Relaxed structures from a DFT study of As on Se's site at the Se core of the 30° Shockley partial in ZnSe (F-43m)

They can include metastable forms and reference structures, such as a clean host or a free molecule. Learned potentials proposed many of the starting structures, and made any amorphous part.

The defect in the dipole's cell (AsSe287Zn288, charge -1), relaxed in r2SCAN:
576
Lattice="21.4935 -19.6491 0.9503 20.2659 19.6491 -1.1305 0 0 16.0278" pbc="T T T"
Se 11.008 9.38 -0.539
Zn 27.239 10.261 -0.523
Se 27.237 12.683 -0.485
Se 15.694 6.114 -0.379
Zn 24.955 6.977 -0.412
Se 17.989 9.387 -0.379
Se 24.938 9.413 -0.43
Zn 13.327 10.176 -0.439
Zn 20.3 10.211 -0.376
Se 13.355 12.659 -0.437
Se 20.314 12.664 -0.355
Zn 15.685 13.459 -0.364
Zn 22.632 13.504 -0.386
Zn 22.722 3.688 -0.267
Se 22.666 6.133 -0.35
Zn 17.997 6.925 -0.346
Se 22.665 15.948 -0.319
Zn 18.076 16.758 -0.271
Se 25.248 -0.423 -0.067
Zn 20.606 0.409 -0.083
Zn 27.49 0.465 -0.092
Zn 13.671 0.393 -0.044
Se 16.162 -3.692 0.147
Se 23.119 -3.682 0.095
Zn 18.445 -2.863 0.084
Zn 25.425 -2.882 0.123
Se 27.864 -6.945 0.249
Se 30.203 -3.627 0.232
Se 13.92 -6.971 0.329
Zn 30.186 -6.136 0.324
Zn 11.546 -2.865 0.283
Zn 9.293 -6.149 0.538
Se 9.273 -3.746 0.607
Zn 32.554 -2.919 0.572
Se 37.23 -3.722 0.659
Zn 4.729 -2.841 0.748
Se 39.685 -0.429 0.805
Se 4.807 -0.4 0.857
Se 32.766 -0.419 0.852
Zn 37.412 0.413 0.855
Zn 2.549 0.429 0.953
Zn 9.433 0.392 1.115
Se 37.578 2.861 1.057
Zn 5.141 3.655 1.187
Zn 33.082 3.795 1.201
Se 33.068 6.208 1.269
Zn 30.742 0.669 1.41
As 9.817 2.75 1.379
Zn 7.538 6.885 1.396
Se 30.754 3.034 1.453
Se 12.179 6.046 1.53
Zn 28.412 7.033 1.459
Se 28.409 9.452 1.469
Zn 26.082 13.506 1.532
Zn 12.076 3.482 1.567
Se 26.133 6.16 1.588
Zn 14.467 6.884 1.609
Se 14.498 9.369 1.57
Se 21.465 9.394 1.625
Zn 16.812 10.183 1.622
Zn 23.77 10.228 1.581
Se 16.84 12.651 1.639
Se 23.769 12.665 1.608
Se 16.96 2.852 1.727
Se 23.901 2.859 1.746
Zn 19.247 3.668 1.747
Zn 26.159 3.727 1.663
Se 19.187 6.123 1.664
Zn 21.485 6.946 1.653
Zn 19.162 13.477 1.654
Se 19.21 15.934 1.724
Zn 21.542 16.779 1.699
Se 21.788 -0.419 1.936
Se 28.708 -0.409 1.937
Zn 17.134 0.403 1.915
Zn 24.062 0.415 1.918
Se 14.874 -0.423 1.969
Se 24.247 -16.767 2.103
Zn 19.641 -15.947 2.131
Se 19.629 -3.682 2.097
Se 26.639 -3.674 2.147
Zn 14.966 -2.858 2.138
Zn 21.925 -2.87 2.085
Se 19.703 -13.495 2.206
Se 26.667 -13.51 2.223
Zn 22.034 -12.676 2.187
Se 22.044 -10.216 2.209
Zn 17.417 -9.388 2.247
Zn 24.37 -9.413 2.226
Se 17.385 -6.948 2.227
Se 24.356 -6.945 2.191
Zn 26.675 -6.152 2.237
Zn 19.689 -6.13 2.179
Zn 28.961 -2.898 2.192
Zn 15.126 -12.642 2.291
Se 29.018 -10.257 2.316
Se 15.106 -10.213 2.327
Se 31.352 -6.952 2.347
Zn 12.749 -6.131 2.334
Se 12.703 -3.719 2.287
Zn 31.338 -9.452 2.4
Zn 10.462 -9.387 2.48
Se 10.448 -6.971 2.527
Zn 33.688 -6.187 2.512
Se 33.733 -3.7 2.578
Zn 8.125 -2.842 2.617
Se 5.816 -3.724 2.734
Zn 36.087 -2.907 2.665
Se 36.231 -0.438 2.844
Zn 40.859 0.417 2.818
Se 1.374 -0.414 2.947
Zn 6.03 0.375 2.873
Zn 33.99 0.46 2.877
Se 8.213 -0.507 2.98
Zn 36.477 3.715 3.072
Se 6.242 2.84 3.207
Se 34.149 2.886 3.183
Zn 8.695 3.482 3.314
Zn 31.913 7.026 3.291
Se 8.664 6.05 3.418
Se 29.592 6.234 3.449
Zn 29.554 3.829 3.472
Zn 10.982 6.859 3.495
Se 11.004 9.368 3.465
Zn 27.24 10.263 3.486
Se 27.238 12.684 3.522
Se 13.447 2.806 3.629
Se 15.69 6.107 3.623
Zn 24.955 6.978 3.596
Se 17.988 9.383 3.628
Se 24.939 9.414 3.578
Zn 13.322 10.171 3.562
Zn 20.299 10.209 3.631
Se 13.353 12.655 3.57
Zn 15.683 13.457 3.641
Zn 22.631 13.501 3.621
Se 27.335 2.89 3.671
Zn 15.72 3.635 3.708
Zn 22.722 3.688 3.741
Se 22.666 6.133 3.658
Zn 17.992 6.921 3.659
Se 20.313 12.662 3.653
Se 22.664 15.946 3.692
Zn 18.075 16.757 3.735
Se 20.442 2.855 3.764
Se 11.44 -0.505 3.863
Se 18.325 -0.416 3.937
Se 25.249 -0.423 3.939
Zn 20.601 0.408 3.923
Zn 27.491 0.465 3.914
Zn 13.645 0.351 3.977
Se 20.764 -16.778 4.126
Zn 23.11 -15.953 4.108
Se 16.154 -3.686 4.149
Se 23.12 -3.683 4.102
Zn 18.44 -2.862 4.09
Zn 25.426 -2.883 4.13
Se 23.175 -13.491 4.187
Zn 18.57 -12.665 4.217
Zn 25.519 -12.694 4.216
Se 18.569 -10.218 4.245
Se 25.53 -10.218 4.235
Zn 20.887 -9.402 4.213
Se 20.863 -6.948 4.185
Zn 16.211 -6.121 4.231
Zn 23.175 -6.143 4.187
Se 30.203 -3.626 4.239
Se 16.248 -13.493 4.282
Zn 13.944 -9.388 4.338
Zn 27.863 -9.427 4.299
Se 13.916 -6.963 4.331
Se 27.863 -6.939 4.255
Zn 30.187 -6.135 4.331
Zn 11.558 -2.834 4.327
Se 11.629 -10.203 4.466
Zn 9.291 -6.134 4.553
Se 9.273 -3.734 4.609
Zn 32.554 -2.919 4.58
Se 37.229 -3.723 4.665
Zn 4.728 -2.849 4.758
Se 39.685 -0.43 4.81
Se 4.799 -0.406 4.882
Se 32.766 -0.419 4.859
Zn 37.411 0.413 4.861
Zn 2.541 0.426 4.967
Se 37.579 2.861 5.064
Zn 5.103 3.673 5.18
Zn 33.082 3.795 5.208
Se 33.068 6.209 5.276
Zn 30.742 0.669 5.417
Zn 7.515 6.916 5.371
Se 9.895 2.777 5.457
Se 30.753 3.034 5.459
Se 12.181 6.084 5.534
Zn 28.412 7.033 5.466
Se 28.41 9.452 5.476
Zn 26.096 13.521 5.538
Zn 12.202 3.589 5.576
Se 26.133 6.16 5.595
Zn 14.49 6.892 5.61
Se 14.497 9.372 5.576
Se 21.468 9.398 5.633
Zn 16.813 10.184 5.627
Zn 23.774 10.237 5.588
Se 16.839 12.651 5.645
Se 23.78 12.677 5.615
Se 16.959 2.851 5.734
Zn 26.16 3.727 5.67
Se 19.186 6.124 5.671
Zn 21.485 6.949 5.66
Zn 19.161 13.476 5.661
Se 19.207 15.933 5.731
Zn 21.537 16.778 5.707
Zn 10.257 0.309 5.758
Se 23.901 2.859 5.753
Zn 19.247 3.669 5.754
Se 21.788 -0.419 5.941
Se 28.708 -0.408 5.944
Zn 17.142 0.402 5.929
Zn 24.062 0.415 5.924
Se 14.881 -0.429 5.988
Se 24.228 -16.768 6.118
Zn 19.642 -15.947 6.138
Se 19.629 -3.683 6.101
Zn 21.925 -2.87 6.09
Se 19.703 -13.495 6.213
Se 26.654 -13.5 6.228
Zn 22.033 -12.676 6.193
Se 22.044 -10.216 6.216
Zn 24.37 -9.414 6.233
Se 17.385 -6.948 6.231
Se 24.356 -6.946 6.199
Zn 26.675 -6.153 6.246
Zn 19.689 -6.131 6.184
Se 26.639 -3.674 6.155
Zn 14.979 -2.863 6.156
Zn 28.96 -2.898 6.2
Zn 15.125 -12.64 6.296
Se 15.105 -10.211 6.331
Se 29.013 -10.241 6.319
Zn 17.417 -9.388 6.252
Zn 12.754 -6.145 6.348
Se 12.716 -3.731 6.303
Zn 31.341 -9.455 6.402
Se 31.353 -6.955 6.354
Zn 10.462 -9.39 6.487
Se 10.45 -6.974 6.533
Zn 33.688 -6.188 6.518
Se 33.733 -3.702 6.585
Zn 8.17 -2.851 6.638
Se 5.845 -3.699 6.742
Zn 36.088 -2.908 6.673
Zn 40.851 0.417 6.827
Se 8.213 -0.438 6.912
Se 36.232 -0.439 6.851
Zn 5.983 0.445 6.873
Zn 33.991 0.46 6.884
Se 1.364 -0.415 6.957
Zn 36.476 3.715 7.078
Se 6.271 2.887 7.193
Se 34.149 2.886 7.189
Zn 31.913 7.027 7.298
Zn 8.68 3.619 7.376
Se 8.661 6.107 7.402
Zn 29.555 3.829 7.479
Se 29.592 6.234 7.456
Zn 10.999 6.872 7.523
Se 11.005 9.373 7.475
Zn 27.241 10.266 7.492
Se 27.239 12.69 7.53
Se 13.448 2.829 7.642
Se 15.689 6.111 7.633
Zn 24.956 6.98 7.602
Se 17.987 9.384 7.635
Se 24.94 9.416 7.584
Zn 13.326 10.171 7.573
Zn 20.299 10.21 7.638
Se 13.354 12.654 7.577
Zn 15.683 13.456 7.65
Zn 22.632 13.502 7.628
Se 27.336 2.89 7.678
Zn 15.744 3.645 7.717
Zn 22.723 3.689 7.748
Se 22.667 6.134 7.665
Zn 17.995 6.923 7.667
Se 20.314 12.663 7.659
Se 22.666 15.948 7.696
Zn 18.074 16.756 7.744
Se 20.444 2.855 7.771
Se 11.45 -0.464 7.934
Se 18.333 -0.419 7.946
Se 25.248 -0.422 7.946
Zn 20.608 0.408 7.931
Zn 27.491 0.466 7.921
Zn 13.69 0.391 7.981
Se 20.759 -16.778 8.137
Zn 23.101 -15.949 8.125
Se 23.119 -3.682 8.108
Zn 18.448 -2.865 8.098
Zn 25.425 -2.881 8.136
Se 23.171 -13.488 8.197
Zn 18.568 -12.665 8.223
Zn 25.514 -12.692 8.229
Se 25.528 -10.218 8.244
Zn 20.885 -9.401 8.219
Se 20.862 -6.947 8.191
Zn 16.216 -6.128 8.238
Zn 23.174 -6.142 8.192
Se 16.164 -3.693 8.159
Se 30.202 -3.628 8.246
Se 16.247 -13.494 8.287
Se 18.568 -10.218 8.25
Zn 13.946 -9.393 8.346
Zn 27.862 -9.433 8.315
Se 13.922 -6.969 8.342
Se 27.862 -6.943 8.264
Zn 30.186 -6.137 8.338
Zn 11.546 -2.858 8.303
Se 11.63 -10.203 8.475
Zn 9.294 -6.141 8.555
Se 9.273 -3.731 8.625
Zn 32.554 -2.92 8.586
Se 37.228 -3.725 8.673
Zn 4.729 -2.846 8.761
Se 39.683 -0.431 8.82
Se 4.804 -0.401 8.872
Se 32.766 -0.42 8.866
Zn 37.41 0.412 8.87
Zn 2.542 0.428 8.967
Zn 9.396 0.284 9.068
Se 37.575 2.86 9.071
Zn 5.127 3.672 9.206
Zn 33.083 3.794 9.215
Se 33.068 6.207 9.283
Zn 30.742 0.669 9.423
Se 9.816 2.762 9.388
Zn 7.521 6.892 9.415
Se 30.754 3.033 9.466
Se 12.163 6.041 9.549
Zn 28.413 7.036 9.472
Se 28.41 9.455 9.483
Zn 26.088 13.517 9.548
Zn 12.172 3.525 9.608
Se 26.134 6.161 9.602
Zn 14.473 6.874 9.625
Se 14.491 9.358 9.585
Se 21.466 9.396 9.639
Zn 16.808 10.177 9.636
Zn 23.772 10.233 9.595
Se 23.774 12.672 9.622
Se 16.959 2.849 9.741
Zn 26.161 3.729 9.676
Se 19.186 6.122 9.678
Zn 21.485 6.948 9.666
Se 16.837 12.645 9.653
Zn 19.16 13.474 9.668
Se 19.209 15.931 9.738
Zn 21.541 16.778 9.714
Se 23.903 2.859 9.759
Zn 19.249 3.668 9.761
Se 21.79 -0.42 9.949
Zn 17.142 0.398 9.931
Zn 24.064 0.416 9.932
Se 14.879 -0.428 9.988
Se 28.708 -0.408 9.95
Se 24.246 -16.766 10.119
Zn 19.636 -15.946 10.147
Se 19.632 -3.684 10.11
Zn 21.928 -2.871 10.099
Se 19.7 -13.494 10.22
Se 26.658 -13.502 10.237
Zn 22.028 -12.673 10.202
Se 22.041 -10.214 10.223
Zn 24.365 -9.41 10.24
Se 17.387 -6.95 10.24
Se 24.354 -6.942 10.205
Zn 19.691 -6.132 10.192
Se 26.638 -3.671 10.161
Zn 14.972 -2.867 10.152
Zn 28.96 -2.898 10.206
Zn 15.127 -12.643 10.304
Se 29.015 -10.259 10.33
Se 15.108 -10.215 10.338
Zn 17.418 -9.39 10.26
Zn 12.751 -6.131 10.347
Zn 26.673 -6.148 10.25
Se 12.704 -3.716 10.301
Zn 31.338 -9.455 10.415
Se 31.351 -6.957 10.362
Zn 10.462 -9.383 10.493
Se 10.449 -6.966 10.541
Zn 33.687 -6.19 10.526
Se 33.731 -3.703 10.592
Zn 8.137 -2.822 10.641
Se 5.828 -3.708 10.749
Zn 36.086 -2.909 10.68
Zn 40.858 0.416 10.832
Se 36.23 -0.439 10.859
Zn 6.015 0.375 10.886
Zn 33.989 0.46 10.891
Se 8.223 -0.465 10.992
Se 1.374 -0.414 10.962
Zn 36.475 3.715 11.088
Se 6.26 2.845 11.209
Se 34.148 2.886 11.197
Zn 31.913 7.026 11.304
Zn 8.674 3.494 11.412
Se 8.667 6.035 11.419
Zn 29.555 3.828 11.485
Se 29.592 6.234 11.462
Zn 10.986 6.86 11.537
Se 11.002 9.363 11.481
Zn 27.24 10.266 11.499
Se 27.238 12.688 11.536
Se 15.686 6.103 11.639
Zn 24.956 6.98 11.609
Se 17.986 9.381 11.642
Se 24.939 9.415 11.591
Zn 13.323 10.167 11.58
Zn 20.298 10.208 11.644
Se 13.352 12.65 11.583
Zn 22.632 13.502 11.636
Se 13.435 2.798 11.65
Se 27.336 2.89 11.685
Zn 15.722 3.633 11.718
Se 22.667 6.134 11.671
Zn 17.992 6.919 11.674
Se 20.313 12.662 11.666
Zn 15.682 13.454 11.656
Se 22.666 15.947 11.705
Zn 18.074 16.756 11.749
Se 20.446 2.854 11.775
Zn 22.725 3.689 11.754
Se 11.435 -0.508 11.887
Zn 20.605 0.407 11.937
Zn 27.491 0.466 11.928
Se 18.33 -0.419 11.95
Se 25.249 -0.423 11.954
Zn 13.644 0.326 11.997
Se 20.762 -16.778 12.139
Zn 23.104 -15.95 12.124
Se 23.12 -3.683 12.117
Zn 18.443 -2.865 12.103
Zn 25.426 -2.882 12.145
Se 23.169 -13.488 12.201
Zn 18.568 -12.665 12.233
Zn 25.509 -12.687 12.236
Se 25.526 -10.213 12.248
Zn 20.886 -9.401 12.229
Se 20.863 -6.947 12.2
Zn 16.214 -6.125 12.244
Zn 23.175 -6.142 12.202
Se 16.158 -3.69 12.162
Se 16.247 -13.494 12.296
Se 18.569 -10.218 12.259
Zn 13.946 -9.392 12.35
Zn 27.858 -9.421 12.313
Se 13.919 -6.968 12.341
Se 27.861 -6.935 12.267
Zn 30.186 -6.135 12.345
Se 30.202 -3.626 12.253
Zn 11.562 -2.837 12.347
Se 11.63 -10.204 12.478
Zn 9.29 -6.128 12.566
Se 9.271 -3.725 12.624
Zn 32.554 -2.919 12.593
Se 37.228 -3.725 12.679
Zn 4.73 -2.846 12.775
Se 39.684 -0.43 12.824
Se 4.806 -0.402 12.898
Se 32.766 -0.419 12.873
Zn 37.411 0.413 12.875
Zn 2.546 0.427 12.98
Se 37.578 2.861 13.078
Zn 5.112 3.674 13.208
Zn 33.082 3.795 13.222
Se 33.067 6.208 13.29
Zn 30.742 0.669 13.43
Se 9.889 2.774 13.449
Zn 7.516 6.917 13.391
Se 30.753 3.034 13.474
Zn 28.412 7.032 13.479
Se 28.409 9.45 13.489
Zn 12.197 3.585 13.618
Se 12.181 6.082 13.559
Se 26.133 6.159 13.609
Zn 14.49 6.891 13.634
Se 14.498 9.371 13.592
Se 21.468 9.398 13.646
Zn 16.813 10.184 13.642
Zn 23.774 10.236 13.602
Se 23.778 12.676 13.629
Zn 26.094 13.521 13.554
Se 16.962 2.85 13.738
Zn 26.16 3.727 13.683
Se 19.187 6.124 13.684
Zn 21.486 6.949 13.673
Se 16.839 12.651 13.659
Zn 19.161 13.476 13.675
Se 19.207 15.933 13.744
Zn 21.538 16.779 13.72
Zn 10.254 0.293 13.8
Se 23.902 2.858 13.767
Zn 19.249 3.669 13.763
Zn 17.144 0.402 13.94
Zn 24.063 0.415 13.938
Se 14.887 -0.433 14
Se 21.788 -0.419 13.956
Se 28.708 -0.408 13.958
Se 24.236 -16.766 14.122
Se 19.629 -3.683 14.116
Zn 21.925 -2.87 14.105
Zn 19.642 -15.946 14.153
Se 19.703 -13.495 14.228
Se 26.655 -13.497 14.235
Zn 22.033 -12.675 14.212
Se 22.044 -10.216 14.232
Se 17.385 -6.949 14.246
Se 24.355 -6.945 14.214
Zn 19.689 -6.131 14.2
Se 26.639 -3.674 14.17
Zn 14.979 -2.867 14.168
Zn 28.96 -2.898 14.214
Zn 15.125 -12.641 14.311
Se 15.105 -10.212 14.345
Se 29.013 -10.24 14.322
Zn 17.416 -9.388 14.267
Zn 24.369 -9.413 14.251
Zn 26.675 -6.153 14.261
Se 12.721 -3.744 14.312
Zn 31.34 -9.454 14.421
Se 31.353 -6.954 14.367
Zn 12.756 -6.155 14.357
Zn 10.462 -9.392 14.498
Se 10.449 -6.977 14.542
Zn 33.688 -6.188 14.532
Se 33.733 -3.701 14.598
Zn 36.088 -2.908 14.686
Zn 8.165 -2.843 14.66
Se 5.843 -3.702 14.757
Zn 40.855 0.418 14.839
Se 36.231 -0.438 14.865
Zn 6.005 0.458 14.893
Zn 33.991 0.46 14.898
Se 1.368 -0.414 14.968
Se 8.219 -0.449 14.955
Zn 36.477 3.716 15.093
Se 6.278 2.892 15.193
Se 34.149 2.886 15.204
Zn 31.912 7.026 15.312
Se 8.661 6.124 15.398
Zn 8.736 3.606 15.475
Zn 29.554 3.828 15.493
Se 29.592 6.233 15.469
Zn 10.995 6.874 15.558
Se 13.465 2.832 15.652
Se 27.335 2.89 15.692
Zn 15.746 3.645 15.724
Se 20.442 2.855 15.783
Se 11.451 -0.487 15.952
Se 18.332 -0.418 15.959
Se 20.764 -16.777 16.148
Zn 23.109 -15.952 16.136
Se 23.177 -13.49 16.21
Zn 18.569 -12.665 16.239
Zn 25.524 -12.697 16.248
Zn 20.886 -9.401 16.235
Se 20.862 -6.947 16.207
Zn 23.174 -6.142 16.208
Se 16.247 -13.493 16.302
Se 18.568 -10.217 16.266
Se 25.532 -10.221 16.258
Zn 27.867 -9.437 16.328
Zn 16.214 -6.127 16.253
Zn 13.945 -9.394 16.361
Se 11.628 -10.204 16.487
